{"compound": "ionizing collision of an electron with a free MoO2ClBr molecule producing MoO2Cl + Br⁺ + 2e", "method": "CCSD(T)//ωB97X-D3(BJ)", "remark": "not checked against measurements; some of this molecule's thresholds have a large triples correction", "0 K thermochemical threshold energy [eV]": 15.24}
{"compound": "BaCu8P4", "space_group": "I4/m", "system": "r2SCAN structure", "method": "PBEsol", "average carrier speed at the Fermi level [×10⁵ m/s]": 4.85}
{"compound": "HfO2:Be (Pca2₁, 6.25% cation-site substitution, 3.12% of O sites vacant for charge balance)", "system": "no applied stress, one quasirandom Hf30Be2O62 supercell, lowest-energy route found for polarity inversion of 32 f.u., path unconstrained", "method": "HSE06 on r²SCAN+rVV10 geometries", "computed energy band gap (at the transition state) [eV]": 6.00}
{"compound": "monoclinic (P21/c) ZrO2 with Y on 12.5% of the cation sites, Ce on 6.25% of the cation sites and compensating vacancies on 3.12% of the O sites", "system": "stress-free, one quasi-random Zr26Y4Ce2O62 cell", "method": "LDA", "remark": "not checked against measurements", "computed energy band gap (counting any defect levels) [eV]": 2.00}
{"compound": "silicon (Si)", "space_group": "Fd-3m, cubic", "system": "C substituting for Si at the 30° Shockley partial, Burgers vector 1/6⟨112⟩, line along ⟨110⟩, glide plane (111), core structure: glide set, with its core atoms paired along the line, one defect per 15.4 Å of line", "method": "r2SCAN", "shortest bond length of C at the dislocation core in the 0 charge state [angstrom]": 1.96, "q_Löwdin(C) at the dislocation core, defect charge q = 0 [e]": -0.80, "lowest-energy site to core center distance (q = 0) [angstrom]": 4.0, "Voronoi excess volume, before segregation, of its most favourable core site at charge 0 [%]": -5.0}
{"compound": "Ir(CH3NC(CH3)NCH2)(CO)2 adsorbed on Ir(111)", "method": "rev-vdW-DF2", "adsorbate Ir–N bond length [angstrom]": 2.40, "r_max(C–O), adsorbate-internal bonds [angstrom]": 1.19}
{"compound": "slab model of the orthorhombic Pca21 ZrO2 (011) surface (free-standing, 8 cation layers)", "system": "c is the polar axis, NH on O sites at 1 per 38 Å² on each surface, faces assigned from the as-cleaved polarization", "method": "HSE06 on r²SCAN+rVV10 geometries", "remark": "not checked against measurements; the film left that phase as it relaxed, and what it became depends on the search; sensitive to the arrangement of H", "vacuum level difference between the polar faces (positive minus negative) [eV]": 0.00}
{"compound": "gaseous MgCp2", "system": "name: bis(cyclopentadienyl)magnesium", "method": "B2GP-PLYP-D3(BJ)//ωB97X-D3(BJ)", "remark": "not checked against measurements", "ionization energy without geometry relaxation [eV]": 8.08, "adiabatic ionisation energy [eV]": 8.00}
{"compound": "clean Pt(111) surface", "system": "reaction Mo(C6H6)2 → C12H11Mo* + H* (by C-H scission), 1.07 nm² periodic slab model", "method": "r²SCAN+rVV10", "remark": "this method missed its lab check on barriers; crowded by its periodic images; its electronic state is in doubt; the adsorbed molecule has a nearly broken bond", "surface reaction barrier starting from the adsorbed state [eV]": 1.38}
{"compound": "In-Ga-Zn oxide (amorphous, 4:1:1 metal atomic ratio)", "system": "In atom (bonded to 5 O at 2.07 to 2.23 Å), sample 4, generated by quenching, no defect introduced", "method": "r²SCAN with semicore states", "remark": "such values missed their lab check, which had only other elements; a learned potential made the glass", "C_Q(¹¹⁵In) [MHz]": 377}
{"compound": "clean Si(001)-2×1, with its top layer of Ge", "system": "reaction Sn (second layer) + Ge (top layer) → Sn (top layer) + Ge (second layer) (direct exchange between the top two layers; the two bonded atoms swap places directly, with no adatom or vacancy to help), 2.36 nm² cell", "method": "transition-state theory on HSE06-D3(BJ)//r²SCAN+rVV10", "remark": "not checked against measurements; a bare dimer is flat rather than buckled in some state", "log10 of k in 1/s for the activated step at a temperature of 400 °C": 3.8, "log10 of k in 1/s for the activated step at a temperature of 600 °C": 6.0, "log10 of k in 1/s for the activated step at a temperature of 800 °C": 7.4, "log10 of k in 1/s for the activated step at a temperature of 1000 °C": 8.3}
{"compound": "elementary step MoOI2* + * → MoI2* + O* on Mo(321)", "method": "harmonic transition-state theory on optB88-vdW//rev-vdW-DF2", "remark": "the same calculation in rev-vdW-DF2 missed its lab check on barriers; the barrier may be far too high, as the path may not begin at the reactant's lowest pose", "base-10 logarithm of the per-site reverse rate constant in s⁻¹ at 300 °C and unit coverages": 5.7}
{"compound": "gaseous SnF4(AsH3)", "system": "name: (arsine)tetrafluorotin", "method": "ωB97M-V//ωB97X-D3(BJ)", "Sn-centred 5s character of the orbital holding the additional electron in the fragmented anion [%]": 43, "F-centred 2p character of the orbital holding the additional electron in the fragmented anion [%]": 32, "Sn-centred 5p character of the orbital holding the additional electron in the fragmented anion [%]": 17, "excess-electron orbital weight outside the occupied shells of the isolated atoms (dissociated anion) [%]": 6, "r_rms of the excess-electron orbital (fragmented anion) [angstrom]": 1.8}
{"compound": "gas-phase dissociation RuCpCl(CO)2 → RuCl(CO)2 + Cp", "method": "PBE0-D3(BJ)//ωB97X-D3(BJ)", "remark": "not checked against measurements", "D_0 [eV]": 3.33}
{"compound": "the reaction Ru(C2H5)Cp(CO)2* → Ru(CH3CH)Cp(CO)2* + H* on Ru(0001) precovered with 5.0 O per nm²", "system": "1.59 nm² cell", "method": "harmonic transition-state theory on RPBE//rev-vdW-DF2", "remark": "may be too fast, as any rise to the separated fragments isn't counted", "log10 of the unblocked reaction probability per gas-surface encounter at 300 °C (no blocking by the layer)": -14.5}
{"compound": "the gas-phase reaction WF5I → WF5 + I", "method": "a collision-limit estimate on CCSD(T)//PBE0-D3(BJ)", "remark": "not checked against measurements", "upper bound on log10(k∞/s⁻¹) at 200 °C": -0.7, "upper bound on log10(k∞/s⁻¹) at 300 °C": 2.5, "upper bound on log10(k∞/s⁻¹) at 400 °C": 4.7}